Calculated properties

LAK run on MgCuP (P4/nmm), (001) slab, 6.1 Å film finished: E_vac − E_CBM = 2.54 eV
r²SCAN+rVV10 run on SnSbAs2 (R3m), Pb incorporated on the Sb sublattice, 1 in 7 finished: electronic DOS in a window of about ±0.4 eV centered on the Fermi energy = 0.377 states/eV per atom
GFN1-xTB (tight binding) run on AlGa2PAs2 (C2/m) finished: E_mix (ref. Al3PAs2 and Ga3PAs2, both Immm) = -32.97 meV per atom
r²SCAN+D3(BJ)-ATM run on CuI2Br (P2_1/m), (001) slab, 10.3 Å film finished: workfunction = 5.51 eV